DFT results

crystal & space group & case & method & remark & average electron effective mass [m₀] \\
\hline
As1 Ca1 S1 Y1 & R3m & - & HISS & doubtful & 0.30 \\
Al2GaS3 & C2/m & - & r²SCAN & - & 0.78 \\
RbAuS2 (rubidium gold sulfide) & P4/mbm & - & LDA & - & 0.61 \\
ordered Rb0.2K0.8F & C2/m & - & r²SCAN & - & 0.53 \\
Cd1 Pb3 S1 Se3 & Cm & - & HISS & doubtful & 0.23 \\
LiScI4 (lithium scandium iodide) & C2/m & free-standing 2D crystal, 2L & rVV10 & doubtful & 0.81 \\
K4ZnSb2 (potassium zinc antimonide) & R-3m & - & PBEsol & - & 0.23 \\
Mg1 P1 Se3 & R-3 & - & HSE06+D3 & doubtful: two programs disagree under rVV10 & 0.60 \\
Rb8Na4BiAs3 (rubidium sodium bismuth arsenide) & Imm2 & - & r²SCAN & - & 0.12 \\
H1 I1 O1 Sr1 & P63mc & - & r²SCAN+D4 & - & 0.36 \\
Cl2 O2 Pb2 Sr1 & C2/m & free-standing 2D crystal, layer count 1 & LDA & - & 0.51 \\
Rb2TlBr3 & Immm & - & HSE12 & doubtful & 0.62 \\
Zn4Hf3SnO12 & P-1 & - & LAK & - & 0.33 \\
Ag2 Cl6 Te1 & R-3 & free-standing 2D crystal, 2L & HSE06+D3(BJ) & - & 0.95 \\
At2 Bi3 Li1 O4 & Amm2 & - & PBEsol & - & 0.34 \\
Ga2 S2 Se2 Zn1 & P1 & - & HSE06 & - & 0.20 \\
TaWReS6 & Cm & - & r²SCAN & - & 0.90 \\
Y4N2STeSe & Cm & - & GLLB-SC & - & 0.76 \\
H4 Mg4 P1 Ra4 Sb3 & P3m1 & - & r²SCAN+rVV10 & - & 0.40 \\
Hg1 Mg4 Pb1 Se4 Te2 & Cm & - & EV93 & doubtful & 0.29 \\
SnO2 (tin dioxide) & P-3m1 & free-standing 2D crystal, 2L & r²SCAN+D3(BJ) & - & 0.31 \\
Ga2SnI6 & R3 & - & MS0 & doubtful & 0.60 \\
Be2HgZnSe4 & Cm & - & r²SCAN & - & 0.15 \\
Mg2Al2S3Te2 & P-3m1 & - & rVV10 & - & 0.34 \\
RbMgAuTe2 (rubidium magnesium gold telluride) & Cmme & - & r²SCAN & doubtful & 0.36 \\
CsRb3Sc4S8 (cesium rubidium scandium sulfide) & R3m & - & PBEsol & - & 0.69 \\
CsKPb2Br6 (cesium potassium lead bromide) & Amm2 & - & r²SCAN & - & 0.64 \\
CaLaAgTe3 (calcium lanthanum silver telluride) & P21/m & - & PBEsol & - & 0.36 \\
Al2 As4 In3 P1 & Imm2 & - & r²SCAN & - & 0.08 \\
In2 Ni4 Sb2 Ti3 Zr1 & C2 & - & r²SCAN+rVV10 & doubtful & 0.68 \\
Pt1 S1 Se1 Sn1 Te4 Zr1 & Cm & - & r²SCAN & doubtful: the gap is so narrow that the bands may be inverted & 0.86 \\
ordered MgSe0.2Te0.8 & I-4m2 & - & PBEsol & - & 0.19 \\